| Formula | Space group | Method | Energy of formation [eV/atom] |
|---|---|---|---|
| Zn₂TeO₅ | C2/c, monoclinic | r2SCAN+rVV10 | -1.45 |